crystal	space group	method	quadrupole coupling size (O) [MHz]	highest NQR line (O) [MHz]	field gradient Vzz (Se) [×10²¹ V/m²]	field gradient's asymmetry (Se)
Ba<sub>2</sub>Ag<sub>2</sub>ZnO<sub>2</sub>Se<sub>2</sub>	Cmce	r²SCAN	4.49	1.32	10.2	0.00